Compound	Symmetry	experiment	Method	Formation energy per atom [eV per atom]
IrTeCl	C2/m	-	r2SCAN+D4	-0.46
LaGa2H	P3m1	-	r2SCAN	-0.70
FeTiSbO6	P42nm	-	r2SCAN+U	-2.22
Si2AsH7	Cmc21	-	r2SCAN+D4	0.01
orthorhombic perovskite yttrium indium oxide	-	-	r2SCAN	-2.82
potassium dithionate	P63mc	K2S2O6 (P321): formation enthalpy = -415.72 kcal/mol	PBE	-1.63
cubic cobalt hexafluorozirconate	-	-	r2SCAN	-3.34
Ge5As2Te8	P-3m1	-	r2SCAN+rVV10	-0.01
RbNiCrF6	Imma	-	PBE	-2.43
AlKRb2F6	P-3m1	-	HSE06	-3.24
CsTl2InF6	R3	-	PBE0	-2.41
ordered Ta0.4Nb0.6As0.4P0.6	P63/mmc	-	r2SCAN	-0.92
potassium tin tribromide	R3c	-	r2SCAN+rVV10	-1.27
Ni2HfSi3	I4/mmm	-	r2SCAN	-0.66
Lu2Tl3Br9	P-3m1	-	PBE	-1.39
Y3Pt4Al7	Immm	-	r2SCAN	-1.02